First-principles data

Compound; Space group; Case; Method; Remark; Result; experiment
CuPdSr2; P21/m; -; r2SCAN; -; bulk modulus B0 35 GPa; -
Cu3Ni; Pm-3m; -; r²SCAN with the coupling to phonons; -; γ (r2SCAN, with SOC correction if any) 4.81 mJ/(mol K²); -
beta-Mg3As2; P-3m1; -; HISS; -; "band gap calculated with HISS 1.81 eV; theoretical HISS minimum direct gap minus fundamental gap 0.33 eV"; Mg3As2 (cubic, Ia-3): band gap = 2.6 eV
O2TeY2; I4/mmm; -; HSE06; -; "theoretical smallest direct band-gap energy Eg,dir 3.04 eV; mass per unit volume 5.87 g cm⁻³; decomposition energy (negative if stable) -102 meV/atom"; -
spinel Ga2O4Zn; Fd-3m; -; r²SCANh; -; static relative permittivity 10.2; static permittivity = 9.8 (spinel, at 9 GHz, depends on ceramic density)
CdF6Ni2; P-31m; -; r²SCAN+U; the magnetic order is undecided; "maximum local moment m_max 1.75 Bohr magnetons; magnetisation μ0M 0.00 T; lowest energy among non-FM spin configurations, referenced to FM 0.0 meV per magnetic atom"; -
Bi3In4Pb; I4/mcm; (101)-oriented surface; r2SCAN; -; surface energy per unit area 0.33 J m-2; -
In2LaPd4; I4/mmm; -; r2SCAN; -; electrical resistivity due to phonon scattering at 300 K in the direction of highest conductivity (r²SCAN plus any spin-orbit coupling correction) 15.03 μΩ-cm; -
AgBi2Se3Cl; P21/m; -; r²SCAN+rVV10; -; "mass per unit volume 7.45 g cm⁻³; decomposition energy (negative if stable) -4 meV/atom; crystal binding energy relative to isolated atoms 3.07 eV/atom"; -
ilmenite CdSnO3; R-3; -; GLLB-SC; -; theoretical difference between the direct and fundamental band gaps (GLLB-SC) 0.05 eV; -
Se9Ta2; P-1; -; r²SCAN+rVV10; -; "r2SCAN phonon thermal conductivity in the a direction at 300 K from Boltzmann transport theory 1.63 W/mK; b-axis lattice thermal conductivity at 300 K from the Boltzmann transport equation with r2SCAN 1.36 W/mK; phonon thermal conductivity along the c axis at 300 K from r2SCAN Boltzmann transport calculations 1.33 W/mK; mean free path above which phonons carry half of the heat at 300 K (Boltzmann transport, r²SCAN) 28.4 nm; mean κ_lat at 300 K with no phonon–isotope scattering (r2SCAN phonon BTE) 1.64 W/mK; τ_4ph⁻¹/τ_tot⁻¹ for heat-carrying modes (r2SCAN-BTE, T = 300 K) 13.0 %"; -
L11 AgPd; R-3m; -; r2SCAN; -; magnetization M 0.00 μB per atom; -